First-principles data

Calculations on monoclinic Ta8Nb3 (space group C2/m, monoclinic) (at 3 GPa) with r2SCAN yield a lattice parameter along the a axis of 15.47 Å, a lattice constant b of 4.638 Å, a c lattice constant of 5.461 Å, a volumetric mass density of 14.63 g/cc, a mean distance to the closest neighbouring atom of 2.824 Å and a distance from niobium to the closest atom in its first coordination shell of 2.808 Å.
With r2SCAN, we obtain for monoclinic TiRh2Al5 (space group P2/m, monoclinic) a volumetric mass density of 5.514 g/cc, a mean distance to the closest neighbouring atom of 2.712 Å, a lattice parameter along the a axis of 4.649 Å, a lattice constant b of 5.714 Å, a c lattice constant of 4.649 Å and a conventional unit cell angle β of 108.6 degrees.
With revPBE0, we obtain for orthorhombic C3H5N3O8 (space group Cmc21, orthorhombic) a calculated bandgap of 6.42 eV.
Calculations on rhombohedral CsRb2Ag3As2 (space group R-3m, rhombohedral) (-3% biaxial strain in the (0001) plane) with HSE06 (remark: doubtful) yield a direction-averaged hole mass m_h (harmonic mean) of 0.686 m_0.